Ag<sub>2</sub>Ti<sub>4</sub>O<sub>9</sub> in C2/m, H at an interstitial site; r2SCAN with HSE06 band edges; ZPL for capture of a valence-band hole (initial charge state 0): 2.54 eV; Franck-Condon shift d<sub>FC</sub> for capture of a hole by a center of charge 0: 0.62 eV; ⟨ħω⟩ (h⁺ capture, initial q = 0): 91 meV; lower limit on the Huang–Rhys factor for hole capture by a center of charge 0: 6.8; classical energy barrier for hole capture by multiphonon emission at charge 0: 1.49 eV; luminescence band maximum for radiative capture of a hole by the defect with charge 0: 1.92 eV
Ba5P5I3 in C2/m, (20-1) surface, ending in 2 I over I; r2SCAN+rVV10; surface formation energy: 0.4 J m-2
Bi<sub>6</sub>SeO<sub>12</sub>(10-11) slab in R-3, terminated by O over Se, from the bulk band edges; DFT-r2SCAN; ionization energy: 6.2 eV
corundum (aluminum(III) oxide), complex of a C substitutional on Al and a C substitutional on Al; DFT-HSE06 (remark: C_Al–C_Al(-6) may not be converged; the host may rearrange around C_Al(-3)); E<sub>bind</sub> for Fermi level at the conduction band minimum (positive if bound): 3.03 eV
iridium disulphide in Pnma; r2SCAN with HSE06 band edges; p-type Fermi-level pinning energy relative to the valence band maximum: -0.78 eV; n-type pinning energy below the conduction band minimum: -0.50 eV
perovskite cupric selenite(101) slab in Pnma, terminated by O over 2 Se, 2 O and 2 O; DFT-r2SCAN; outward displacement of the outermost O atoms relative to the slab centre: -0.16 Å
Sr<sub>2</sub>Zn<sub>2</sub>As<sub>3</sub>(010) slab in C2/m, terminated by Sr<sub>2</sub>Zn<sub>2</sub>As<sub>3</sub> over Sr<sub>2</sub>Zn<sub>2</sub>As<sub>3</sub>, from the bulk band edges; DFT-HSE06; conduction band minimum below the vacuum level: 2.8 eV
Ti<sub>2</sub>NbSi<sub>6</sub>(110) slab in C222, terminated by a half-occupied layer of Ti over 2 Si; DFT-r2SCAN; direction-averaged surface stress (tensile positive): 0.9 N/m
La<sub>3</sub>CoGaS<sub>7</sub>(10-10) slab in P6<sub>3</sub>, terminated by S over S and La, from the bulk band edges; DFT-r2SCAN; ionization energy: 5.7 eV
Ag<sub>2</sub>MgSnS<sub>4</sub> in P-42m, Sr substitutional on Ag; DFT-HSE06 (remark: further charges may be stable); donor level (+1/0) above E<sub>v</sub>: 1.55 eV; donor level (+1/0) below E<sub>c</sub>: 0.04 eV
wurtzite aluminium nitride in P6<sub>3</sub>mc, complex of an O substitutional on N and a B substitutional on Al; DFT-r2SCAN; minimum computed energy of the pair at 3.08 Å relative to the pair at its shortest separation (total charge +1): 0.76 eV; minimum computed energy of the pair at 3.64 Å relative to the pair at its shortest separation (total charge +1): 0.82 eV; minimum computed energy of the pair at 4.37 Å relative to the pair at its shortest separation (total charge +1): 0.86 eV
caesium tungstate(001) slab in Pnma, terminated by O over CsWO, from the bulk band edges; DFT-HSE06; conduction band minimum below the vacuum level: 1.4 eV